Computed values

Formula; Symmetry; System; Method; Remark; Result
Si0.5Ge0.5(100)-(2×1) with the dangling bond of each dimer atom saturated by one H; -; HfCl4 adsorbed, supercell area 1.22 nm², p_gas = 10 Pa; transition-state theory on rev-vdW-DF2//r2SCAN+rVV10; "not checked against measurements; one random arrangement of the alloy"; log10 θeq of the intact molecule at 250 °C, neglecting reactions -8.9
a free-standing (001) film of 6 cation layers cut from tetragonal (P42/nmc) Hf0.5Zr0.5O2; -; indexed on a 3.6 × 3.6 × 5.2 Å cell, Hf and Zr in alternate planes, at +1.5% biaxial strain, bare, held to its symmetry; r2SCAN+rVV10; "not checked against measurements; keeps its phase only while its symmetry is held"; "average bond length of 2-fold coordinated surface O 2.04 Å; avg. Bader charge of surface O (CN = 2) -1.27 e; average bond length of 4-fold coordinated surface O 2.26 Å; avg. Bader charge of surface O (CN = 4) -1.34 e"
beta-Ga2O3; C2/m; Al on Ga's site next to interstitial H, charge +1, at a 6-fold site of Ga, Cs symmetry, local vibrational mode: the highest of 2, mainly a stretch of O-H; PBEsol at r2SCAN's lattice; -; mode frequency (harmonic) 3421 1/cm
Si impurity in a Σ3(110) twist boundary of BCC Mo; -; Mo-site substitution, solute areal density 1.19 nm⁻²; r2SCAN; -; "shortest Si–Mo interatomic distance 2.67 Å; q_Bader(Si solute) -0.57 e; expansion normal to the boundary relative to the clean boundary -0.03 Å"